{"formula": "orthorhombic CuAu2", "sg": "No. 62", "case": "(010)-oriented surface, t_film = 6.0 Å", "xc": "DFT-PBEsol", "⟨dNN⟩ [angstrom]": 2.636, "separation of the film's two opposite outermost atomic planes [angstrom]": 4.107, "shortest nearest-neighbor distance [angstrom]": 2.627}
{"formula": "tetragonal RuMoV", "sg": "No. 129", "case": "Cr replacing vanadium (Cr(V)), 1/8 substitution", "xc": "DFT-HSE06", "ΔE_sub [eV]": 2.17}
{"formula": "cubic CuNi4Zr", "sg": "No. 216", "case": "neutral Cu-on-Zr antisite defect (Cu(Zr)), 24-atom supercell", "xc": "r2SCAN+SOC", "DOS within ~0.4 eV of EF [states/eV per atom]": 0.884}
{"formula": "tetragonal IrSrSi", "sg": "No. 129", "case": "neutral Si-on-Ir antisite defect (Si(Ir)), 24-atom supercell", "xc": "DFT-r2SCAN", "average nearest-neighbor outward relaxation at the defect site [angstrom]": 0.084, "largest displacement magnitude among host-lattice atoms [angstrom]": 0.103}
{"formula": "monazite-type BiPO4", "sg": "No. 14", "case": "Si replacing P (Si(P)), 25% Si doping", "xc": "DFT (LDA)", "remark": "doubtful: the moment doesn't fit the electron count, so bands are partly filled on this k-mesh", "cell spin magnetic moment [μB]": 0.748, "maximum site-projected spin moment [μB]": 0.138}
{"formula": "tetragonal In6Co4Ca", "sg": "No. 121", "xc": "SevenNet-0 (machine-learned potential)", "remark": "without LO-TO splitting", "ω_max(Γ) [cm^-1]": 336}
{"formula": "monoclinic SnGe4SSe4", "sg": "No. 8", "case": "neutral O interstitial (O(i)), vs. pure elements, 30 atoms/cell", "xc": "DFT-PBEsol", "defect formation enthalpy ΔHf [eV]": -0.68}
{"formula": "rhombohedral Co3RuGe3Si", "sg": "No. 146", "case": "neutral Ru-on-Ge antisite defect (Ru(Ge)), vs. pure elements, 32 atoms/cell", "xc": "SevenNet-0 (machine-learned potential)", "defect formation enthalpy ΔHf [eV]": 0.85}
{"formula": "Rh2ZnB", "sg": "P21/m", "xc": "HISS", "DOS within ~0.4 eV of EF [states/eV per atom]": 0.222}
{"formula": "monoclinic SnGe4", "sg": "No. 8", "case": "In replacing Sn (In(Sn)) (site 1 of 2), 1/6 substitution", "xc": "DFT-HSE06", "DOS within ~0.4 eV of EF [states/eV per atom]": 0.123}
{"formula": "trigonal AlGa2Ni3", "sg": "No. 164", "case": "(10-10)-oriented surface, t_film = 10.5 Å", "xc": "HSEsol", "DOS within ~0.2 eV of EF [states/eV per atom]": 0.340}
{"formula": "tetragonal EuC2", "sg": "No. 139", "case": "(100)-oriented surface, t_film = 9.5 Å", "xc": "DFT-PBEsol", "DOS within ~0.2 eV of EF [states/eV per atom]": 2.174, "spin polarisation near the Fermi level [%]": 95.85, "maximum site-projected spin moment [μB]": 6.627}